* rock-salt AsLa [Fm-3m, No. 225], ε_biax = -2% in the (001) plane: DFT (PBEsol) (remark: without LO-TO splitting) ω_max(Γ) 152 cm-1
* HfLi₂MoO₆ [C2, No. 5], ε_biax = -0.8% in the (010) plane: PBE0@PBE calculated direct band gap 5.237 eV
* ordered HfS₁.₅Se₀.₅ [P3m1, No. 156], pressure: 8 GPa: PBE+D3(BJ) calculated E_g 0.00 eV
* ordered Cd₀.₅Hg₀.₅Se [P-4m2, No. 115]: r2SCAN meta-GGA Debye temperature derived from elastic moduli 159.7 K
* Al₈Co₂TaTi [Imm2, No. 44], ε_biax = +1% in the (001) plane: DFT (PBEsol) magnetization M 0.05 Bohr magnetons per atom
* WSeTe, sheet: r2SCAN meta-GGA (remark: doubtful) VBM depth below vacuum 4.71 eV
* GeTiO3 [P4mm]: B3PW91 calculated direct band gap 4.309 eV
* SrZrO3 [Pm-3m], on the lattice of SrTiO3: GW (G0W0 from PBE) calculated E_g 5.23 eV
* NiCu [Pm-3m]: DFT (PBE) (remark: doubtful: it includes the strain energy of another functional's geometry) total energy with respect to the P4/mmm structure 37.49 meV/atom
* Cd3MgS4 [Cmmm]: DFT (PBEsol) atomic volume 19.2 A^3/atom
* ReSe₄Sn [P3m1, No. 156], pressure: 1 GPa: rev-vdW-DF2 lattice parameter a 3.675 Å, cell parameter along the c axis 11.75 Å, density ρ 7.500 g/cm3, mean nearest-neighbor separation 2.625 Å, smallest first-neighbour distance of tin 2.690 Å, first-shell Sn bond distance (max.) 2.697 Å
* K2TaNbO6 [Pm]: DFT (PBE) calculated direct band gap 2.199 eV
* Sn₃Y [Fm-3m, No. 225], in the unit cell of YCd₃: rev-vdW-DF2 (remark: without LO-TO splitting) ω_max(Γ) 153 cm-1
* Sb₂Te₃ [R-3m, No. 166], ε_biax = +3% in the (0001) plane: DFT-LDA E_strain 12.42 meV/atom, ⟨σ_∥⟩ (tension positive) 2.042 GPa
* Gd₂O₃ [P6/mmm, No. 191]: HSE06 hybrid DFT highest spin moment of any atom 6.849 μB
* beta-BrHfN [R-3m, No. 166]: r2SCAN+rVV10 wavenumber of the lowest-lying optical phonon at the Brillouin zone centre (negative if imaginary) 84.12 cm-1